Simulation summary

tetragonal Ti8Fe6CoIr (space group I4/mmm, No. 139) by PBEsol -> volume 12.8 Å³/atom
monoclinic AlB2N3 (space group Cm, No. 8) by LDA -> calculated band gap 2.01 eV